Simulation summary

| compound | symmetry | case | functional | remark | result | experimental value |
|---|---|---|---|---|---|---|
| diamond cubic silicon | - | O(i)⁰, supercell size: 32 atoms, reference: pure elements | PBE | doubtful: it includes the strain energy of another functional's geometry | formation enthalpy -2.11 eV | - |
| titanium aluminide (TiAl) | C2/m | - | PBEsol | - | min. internuclear distance 2.736 Å | - |
| Pt2Ti2GeSi | R3m | Ti(Pt)⁰ (next to 1 Ge, 3 Si and 4 Ti), supercell size: 24 atoms, reference: pure elements | PBEsol | - | formation enthalpy 4.82 eV | - |
| TiW4 | C2/m | (001) surface, 8.2 Å film | PET-OMat-S (machine-learned potential) | - | γ_surf 3.60 J m⁻² | - |
| SnPb2Se3 | P-3m1 | Au(Sn), site fraction 1/4 | LDA | - | computed HOMO-LUMO gap 0.000 eV | - |
| alpha-silicon nitride | P31c | S(N) (site 1 of 4), site fraction 1/16 | PBE | - | length of lattice vector a 8.011 Å; unit-cell edge length c 5.743 Å; average distance from the impurity site to the 3 nearest atoms 2.099 Å; relative change in volume per atom 5.002 % | - |
| α-sodium cobalt oxide | - | - | PBEsol | - | volume per atom 9.3 Å3/atom | - |
| titania-II | - | (001) face, film thickness 4.9 Å | PBE | - | γ_surf 0.82 J m⁻² | TiO2 (rutile, P42/mnm): mean surface energy = 2.2 J/m² (surface enthalpy) |
| ReRuB4 | P-6m2 | - | PBEsol | - | density of states within about 0.4 eV of the Fermi energy 0.199 states/eV per atom | - |
| ZrSSe | P3m1 | sheet, 3 ML | HSE06@PBE | doubtful: the k-mesh, or the interpolation on it, may be too coarse | electron affinity (EA) 4.78 eV | - |
| purple gold (AuAl2) | - | (111) face, film thickness 13.9 Å | EAM (force field) | - | γ_surf 0.70 J m⁻² | - |
| rutile tungsten dioxide | P42/mnm | (100) face, film thickness 5.0 Å | PBE | - | γ_surf 1.69 J m⁻² | - |